{"compound": "acid hydrolysis of the Si–O bond in the SiO2 cluster model Si(OH)3-OSi(OH)3 by aqueous H3O⁺", "system": "plus 6 explicit H2O, etchant conc. 1 M, proceeding associatively on a path other than the lowest found", "method": "PBE0-D3(BJ)/SMD//B3LYP-D4", "remark": "this method missed its lab check; probably too high, as the hydronium must stay beside the bond", "Gibbs free energy barrier at 25 °C (largest rise from the reactants or any preceding minimum) [kJ mol⁻¹]": 80.9}
{"compound": "NH3-mediated Si–N bond hydrolysis in Si(CH2SiH3)(OH)2–NHSiH3 (SiCN cluster model) in water", "system": "explicit solvation by 3 further H2O, 1 mol dm⁻³ etchant, by an associative mechanism", "method": "ωB97M-V/C-PCM//B3LYP-D4", "remark": "this method missed its lab check; ωB97M-V's Si-N barriers are far below those from measured etch rates", "Gibbs free energy barrier at 25 °C (largest rise from the reactants or any preceding minimum) [kJ mol⁻¹]": 78.1, "log10 of the per-bond transition state theory rate in s⁻¹ at 25 °C in 1 M etchant": -0.9}
{"compound": "aqueous cleavage of the B-O bond of B(OH)F-OSi(OH)3 (a cluster model of borosilicate glass) by HO2⁻ (keeping its O-O bond)", "system": "explicit solvation by 3 further H2O, 1 mol dm⁻³ etchant, by an associative mechanism", "method": "ωB97M-V/C-PCM//B3LYP-D4", "remark": "this method missed its lab check", "Gibbs free energy barrier at 25 °C (largest rise from the reactants or any preceding minimum) [kJ mol⁻¹]": 84.9, "log10 of the per-bond transition state theory rate in s⁻¹ at 25 °C in 1 M etchant": -2.1}
{"compound": "H3PO4-assisted hydrolysis of the Si-H bond of Si(OSiH3)(SiH3)2-H in aqueous solution (cluster model of silicon's native oxide)", "system": "plus 3 explicit H2O, etchant conc. 1 M, proceeding associatively on a path other than the lowest found", "method": "r²SCAN-D4/SMD//B3LYP-D4", "remark": "this method missed its lab check", "Gibbs free energy barrier at 25 °C (largest rise from the reactants or any preceding minimum) [kJ mol⁻¹]": 86.1}
{"compound": "cleavage of the Zr–O bond by HCl in water for the Zr(OH)F2-OZr(OH)3 cluster model of ZrO2", "system": "pathway with the new ligand coordinating to the metal first, 3 additional explicit waters, preformed etchant complex at 1 mol/L", "method": "PBE0-D3(BJ)/SMD//B3LYP-D4", "remark": "this method missed its lab check; the metal has fewer neighbors than in many solids, so may react far more easily than its film; the metal may hold too few waters; ωB97M-V's barriers on metals are below measured ones; forms with a further bridge, which can be much lower, were left out", "Gibbs free energy barrier at 25 °C (largest rise from the reactants or any preceding minimum) [kJ mol⁻¹]": 46.5, "log₁₀(k_TST/s⁻¹) per bond (25 °C, [preassociated etchant] = 1 M)": 4.6}
{"compound": "solution-phase oxidation by ClO⁻ of the Si–Si linkage in SiHF2–SiH3 (a cluster mimicking silicon, with water as solvent)", "system": "1 M etchant, +3 explicit H2O, multi-step oxidation", "method": "ωB97M-V/C-PCM//B3LYP-D4", "remark": "this method missed its lab check; another path, with a much lower barrier, may be taken instead; a deeper minimum may come first, from which it would be higher; rough, as its top isn't a saddle; only the oxidant's O transfer was searched, and its Cl transfer may be much faster", "Gibbs free energy barrier at 25 °C (largest rise from the reactants or any preceding minimum) [kJ mol⁻¹]": 29.3, "log10 of the per-bond transition state theory rate in s⁻¹ at 25 °C in 1 M etchant": 7.7}
{"compound": "aqueous cleavage of the Si-H bond of Si-H on the dimer of a nine-atom cage cut from Si(100) and capped with H (a cluster model of silicon) by water (helped by NH3)", "system": "explicit solvation by 3 further H2O, 1 mol dm⁻³ etchant, by an associative mechanism", "method": "LC-ωPBE-D3(BJ)/SMD//B3LYP-D4", "remark": "this method missed its lab check", "Gibbs free energy barrier at 25 °C (largest rise from the reactants or any preceding minimum) [kJ mol⁻¹]": 108.5, "log10 of the per-bond transition state theory rate in s⁻¹ at 25 °C in 1 M etchant": -6.2}
{"compound": "Si–F bond cleavage in Si(OH)3-F by OH⁻ in aqueous solution", "system": "explicit solvation by 4 further H2O, 1 mol dm⁻³ etchant, by an associative mechanism", "method": "DLPNO-CCSD(T)/CBS//B3LYP-D4 plus ωB97M-V/SMD solvation", "remark": "this method missed its lab check", "Gibbs free energy barrier at 25 °C (largest rise from the reactants or any preceding minimum) [kJ mol⁻¹]": 48.4, "log10 of the per-bond transition state theory rate in s⁻¹ at 25 °C in 1 M etchant": 4.3}
{"compound": "Si-H bond of Si(OSiH3)2(SiH3)-H, a model cluster for native silicon oxide, oxidized by aqueous H2SO5", "system": "+3 explicit H2O, [etchant] = 1 mol/L, preassociated, alternative to the lowest path, single-step oxidation", "method": "ωB97M-V/SMD//B3LYP-D4", "remark": "this method missed its lab check", "Gibbs free energy barrier at 25 °C (largest rise from the reactants or any preceding minimum) [kJ mol⁻¹]": 130.4}
{"compound": "the aqueous cleavage of the Sn-O bond of SnF3-OSn(OH)3 (a cluster model of SnO2) by HF with H3O⁺", "system": "3 further explicit waters, etchant at 1 mol/L, its parts already together, a path on which the metal first binds the new group", "method": "ωB97M-V/SMD//B3LYP-D4", "remark": "this method missed its lab check; the metal has fewer neighbors than in many solids, so may react far more easily than its film; the metal may hold too few waters; ωB97M-V's barriers on metals are below measured ones; forms with a further bridge, which can be much lower, were left out", "Gibbs free energy barrier at 25 °C (largest rise from the reactants or any preceding minimum) [kJ mol⁻¹]": 60.2, "log₁₀(k_TST/s⁻¹) per bond (25 °C, [preassociated etchant] = 1 M)": 2.2}
{"compound": "aqueous Si–Ge oxidation reaction between H2SO5 and the SiH(GeH3)2–GeH3 molecular cluster model of SiGe", "system": "3 additional explicit water molecules, 1 M preassociated etchant, single-step oxidation", "method": "LC-ωPBE-D3(BJ)/SMD//B3LYP-D4", "remark": "this method missed its lab check; ωB97M-V's barriers for Ge and SiGe are far above those from measured etch rates", "Gibbs free energy barrier at 25 °C (largest rise from the reactants or any preceding minimum) [kJ mol⁻¹]": 159.2, "log₁₀(k_TST/s⁻¹) per bond (25 °C, [preassociated etchant] = 1 M)": -15.1}
{"compound": "aqueous cleavage of the Si-Si bond of SiF3-SiH2CH3 (a cluster model of carbon-doped silicon) by F⁻", "system": "explicit solvation by 3 further H2O, 1 mol dm⁻³ etchant, by an associative mechanism", "method": "DLPNO-CCSD(T)/CBS//B3LYP-D4 plus ωB97M-V/SMD solvation", "remark": "this method missed its lab check", "Gibbs free energy barrier at 25 °C (largest rise from the reactants or any preceding minimum) [kJ mol⁻¹]": 108.3, "log10 of the per-bond transition state theory rate in s⁻¹ at 25 °C in 1 M etchant": -6.2}
{"compound": "aqueous cleavage of the Si-O bond of Si(OH)-O at a corner of the cage Si4O6, whose other corners bear H (a cluster model of SiO2) by water (helped by H3PO4)", "system": "plus 3 explicit H2O, etchant conc. 1 M, proceeding associatively on a path other than the lowest found", "method": "r²SCAN-D4/SMD//B3LYP-D4", "remark": "this method missed its lab check", "Gibbs free energy barrier at 25 °C (largest rise from the reactants or any preceding minimum) [kJ mol⁻¹]": 58.1}
{"compound": "water-induced splitting of the Si–N linkage of Si(NH2)2(OH)-NHSiH3 (a molecular model of silicon nitride) in aqueous media", "system": "without additional explicit water molecules, etchant 1 mol L⁻¹, associative route", "method": "DLPNO-CCSD(T)/CBS//B3LYP-D4 plus ωB97M-V/SMD solvation", "remark": "this method missed its lab check; probably overstates the barrier, as another protonated group would leave first; ωB97M-V's Si-N barriers are far below those from measured etch rates", "Gibbs free energy barrier at 25 °C (largest rise from the reactants or any preceding minimum) [kJ mol⁻¹]": 104.5, "log10 of the per-bond transition state theory rate in s⁻¹ at 25 °C in pure H2O": -5.5}
{"compound": "the aqueous cleavage of the Si-Si bond of Si(OH)3-SiH2PH2 (a cluster model of phosphorus-doped silicon) by water", "system": "3 further explicit waters, in pure water, an alternative to the lowest path found, associative path", "method": "r²SCAN-D4/SMD//B3LYP-D4", "remark": "this method missed its lab check", "Gibbs free energy barrier at 25 °C (largest rise from the reactants or any preceding minimum) [kJ mol⁻¹]": 93.7}
{"compound": "breaking of the Ga-O bond in a cluster model of Ga2O3, GaF2(H2O)-OGa(OH)2(H2O), by HF with H3O⁺ participation in the aqueous phase", "system": "1 M preassembled etchant plus 3 more explicit water molecules, initial binding of the incoming ligand at the metal, not the lowest channel identified", "method": "LC-ωPBE-D3(BJ)/SMD//B3LYP-D4", "remark": "this method missed its lab check; the metal has fewer neighbors than in many solids, so may react far more easily than its film; the metal may hold too few waters; ωB97M-V's barriers on metals are below measured ones; forms with a further bridge, which can be much lower, were left out", "Gibbs free energy barrier at 25 °C (largest rise from the reactants or any preceding minimum) [kJ mol⁻¹]": 44.9}